Calculated properties

[r²SCAN] amorphous indium gallium zinc oxide with an atomic ratio of In:Ga:Zn = 2:2:1, In atom (bonded to 6 O; 2.76 Å from the defect) at interstitial H (charge +1; as a hydroxyl; nearest metals Zn at 2.4 Å, Zn at 2.6 Å, In at 2.7 Å, In at 2.7 Å and In at 2.8 Å) (remark: not checked against measurements; a learned potential made the glass; without the cell's charged background, about 0.2 eV higher per unit of positive charge; with the core hole its sign may differ): initial-state In 1s core-level shift (CLS) from the mean In binding energy in the defect-free film = 0.11 eV, initial-state In 1s core-level shift (CLS) from the same atom's binding energy in the pristine structure = 0.07 eV
[PBEsol on r²SCAN+rVV10 geometries] a free-standing (011) film of 6 cation layers cut from monoclinic (P21/c) HfO2, bare (remark: not checked against measurements): surface energy σ (mean of both faces) = 1.63 J/m2, ΔE_tot w.r.t. the bulk P21/c phase = 631.6 meV per cation, magnitude of the vacuum-level offset between the two faces = 0.00 eV